Computed values

We ran vdW-DF2 on a neutral Ti vacancy (next to 8 Ti) in Ti4Co3 (R-3) (28-atom cell) and found that its DOS within ~0.4 eV of EF is 1.191 states/eV per atom, its spin polarisation of the electronic states near the Fermi level is 12.14 %, its net spin magnetisation per cell is 5.177 μ_B and its maximum local spin moment is 0.514 μ_B.
When a neutral Al-on-Cu antisite (7-fold site) in ScCu9Al2 intermetallic (No. 12) (36-atom cell) is calculated with r²SCAN, the DOS within ~0.4 eV of EF is 0.427 states/eV per atom.
When PdNi4AlP (palladium nickel aluminum phosphide) (No. 123) is calculated with r2SCAN+SOC, the DOS within ~0.4 eV of EF is 0.278 states/eV per atom.
When a neutral Ti-on-Pd antisite in Ti2PdN (titanium palladium nitride) (No. 166) (28-atom cell) is calculated with MS-PBEl (remark: doubtful: the average over energy may be far from the value at the Fermi level itself, and can even change the other way), the DOS within ~0.4 eV of EF is 0.646 states/eV per atom.
We ran r2SCAN+rVV10 on a neutral P-on-Sb antisite in SbP (No. 2) (36-atom cell) (remark: doubtful: the cells may differ in a second way, such as a distortion that only some of them made, so their differences needn't come from the stated change) and found that its DOS within ~0.4 eV of EF is 0.140 states/eV per atom.
When a Zn-on-Fe substitution in FeCo8Ni intermetallic (No. 6) (1 in 4) is calculated with PBEsol, the DOS within ~0.4 eV of EF is 1.061 states/eV per atom, the spin polarisation of the electronic states near the Fermi level is -42.87 %, the net spin magnetisation per cell is 59.57 μ_B and the maximum local spin moment is 2.385 μ_B.
We ran r2SCAN+SOC on Ca2Pd3AuAl4 intermetallic (No. 115) and found that its DOS within ~0.4 eV of EF is 0.466 states/eV per atom.
When a neutral Al-site vacancy (14-fold site) in CaMn4Al8 intermetallic (No. 71) (26-atom cell) is calculated with mTASK, the DOS within ~0.4 eV of EF is 0.454 states/eV per atom, the spin polarisation of the electronic states near the Fermi level is -44.30 %, the net spin magnetisation per cell is 25.58 μ_B and the maximum local spin moment is 3.486 μ_B.
We ran HSEsol on a neutral As vacancy (6-fold site) in Te3As4 (R-3m) (49-atom cell) (remark: doubtful) and found that its DOS within ~0.4 eV of EF is 0.236 states/eV per atom.
We ran PBEsol on Zr6PtSb2 (zirconium platinum antimonide) (No. 157) and found that its DOS within ~0.4 eV of EF is 0.728 states/eV per atom.
When ZrTaNb intermetallic (No. 8) is calculated with PBEsol, the DOS within ~0.4 eV of EF is 1.351 states/eV per atom.
We ran PBEsol on Br substituting for As (6-fold site) in WAs2 (C2/m) (1 in 24) (remark: doubtful: the cell isn't fully relaxed) and found that its DOS within ~0.4 eV of EF is 0.478 states/eV per atom.
When a neutral Y vacancy in Y2Ir3Zn (R-3m) (24-atom cell) is calculated with HSE06, the DOS within ~0.4 eV of EF is 0.532 states/eV per atom.
We ran r²SCAN on a neutral Ni-on-Ce antisite in CeNiZn intermetallic (No. 189) (27-atom cell) and found that its DOS within ~0.4 eV of EF is 2.023 states/eV per atom.
We ran r²SCAN on a Ta-on-Nb substitution in NbMoB2 (niobium molybdenum boride) (No. 38) (1 in 7) and found that its DOS within ~0.4 eV of EF is 0.360 states/eV per atom.
When a P-on-S substitution (next to 2 Mo and 1 W) in W2TiMoS8 (tungsten titanium molybdenum sulfide) (No. 25) (1 in 32) is calculated with r²SCAN, the DOS within ~0.4 eV of EF is 0.312 states/eV per atom.